When ordered Mg0.4Cd0.2Zn0.4S [R3m] is calculated with MACE-MPA-0 (machine-learned potential), the bulk elastic modulus is 59 GPa.

When In6PAs4Sb [P3m1] is calculated with PET-OMat-S (machine-learned potential), the bulk elastic modulus is 46 GPa.

We ran DFT (PBE) on CdSSeSn [P4/mmm] and found that its bulk elastic modulus is 57 GPa.

We ran DFT (LDA) on α-MgCl2 [R-3m] and found that its bulk elastic modulus is 29 GPa.

We ran MACE-MPA-0+D3(BJ) (machine-learned potential) on ordered Ga0.8Al0.2Sb [I-4m2] and found that its bulk elastic modulus is 56 GPa.

We ran DFT (PBE) on ordered Sc0.5Ga0.5N [P3m1] and found that its bulk elastic modulus is 146 GPa.

When nickel [Fm-3m] is calculated with MACE-MPA-0 (machine-learned potential), the bulk elastic modulus is 216 GPa. As measured, it has a bulk modulus of 180 GPa (fcc, approximate value).

When antifluorite dirhodium phosphide (lattice parameters set to Rh2As values) is calculated with DFT (PBEsol), the bulk elastic modulus is 147 GPa.

When CSiTaZr [R3m] is calculated with MACE-MPA-0 (machine-learned potential), the bulk elastic modulus is 130 GPa.

We ran DFT (PBE) on magnesium oxide [Fm-3m] and found that its bulk elastic modulus is 152 GPa. In experiments on MgO (Fm-3m), the bulk modulus is 160.3 GPa (periclase).

We ran DFT (PBEsol) on AlGaInN3 [P3m1] and found that its bulk elastic modulus is 168 GPa.

When rock-salt gallium nitride [Fm-3m] is calculated with DFT (r2SCAN), the bulk elastic modulus is 246 GPa. In the lab, it shows a bulk modulus of 208 GPa (NaCl type, bulk material, high-pressure phase, high-pressure X-ray diffraction).

When ordered Mg0.25Cd0.75Se0.5Te0.5 [P3m1] is calculated with SevenNet-0 (machine-learned potential), the bulk elastic modulus is 38 GPa.

When ScLuBiAlO6 [R3] is calculated with DFT (r2SCAN), the bulk elastic modulus is 164 GPa.

When ordered Cd0.25Hg0.75Se0.25Te0.75 [Pmm2] is calculated with DFT (PBEsol), the bulk elastic modulus is 44 GPa.

We ran MACE-MPA-0+D3(BJ) (machine-learned potential) on Li2VNbO6 [R-3] and found that its bulk elastic modulus is 146 GPa.

We ran PET-OMat-S (machine-learned potential) on Bi2LaPb [P4/mmm] and found that its bulk elastic modulus is 50 GPa.

We ran PET-OMat-S (machine-learned potential) on ordered Na0.5Li0.5NiO2 [C2/m] and found that its bulk elastic modulus is 105 GPa.

When B2 rhodium aluminide [Pm-3m] is calculated with DFT (PBE), the bulk elastic modulus is 193 GPa.

When chalcopyrite magnesium silicon arsenide is calculated with SevenNet-0 (machine-learned potential), the bulk elastic modulus is 59 GPa.

When HfMg4O8Sn [P2/m] is calculated with SevenNet-l3i5 (machine-learned potential), the bulk elastic modulus is 131 GPa.

We ran DFT (PBEsol) on K2TaSbO6 [P4/mmm] and found that its bulk elastic modulus is 180 GPa.

We ran PET-MAD-S 1.6 (machine-learned potential) on ordered Sc0.875In0.125N [Cmmm] and found that its bulk elastic modulus is 194 GPa.

We ran PET-OMat-S (machine-learned potential) on SrBeTiPb2 [P4/nmm] and found that its bulk elastic modulus is 50 GPa.

We ran GFN1-xTB (tight binding) on ordered Sn0.125Si0.875 [Pm] and found that its bulk elastic modulus is 81 GPa.

We ran DFT (PBEsol) on ordered In0.5Ga0.5Sb [P3m1] and found that its bulk elastic modulus is 46 GPa.

When ordered CsGeBr1.5I1.5 [Pmmm] is calculated with PET-OMat-S (machine-learned potential), the bulk elastic modulus is 20 GPa.

We ran MACE-MPA-0 (machine-learned potential) on Mo6GaAl [Pm-3] and found that its bulk elastic modulus is 272 GPa.

We ran SevenNet-l3i5+D3(BJ) (machine-learned potential) on sodium stannite [P2_12_12_1] and found that its bulk elastic modulus is 35 GPa.

We ran PET-OMat-S (machine-learned potential) on TaWO5 [Amm2] and found that its bulk elastic modulus is 199 GPa.

When NiSiTi [F-43m] is calculated with DFT (PBE), the bulk elastic modulus is 159 GPa.

We ran PET-OMat-S (machine-learned potential) on SrAsFeReO6 [R3] and found that its bulk elastic modulus is 70 GPa.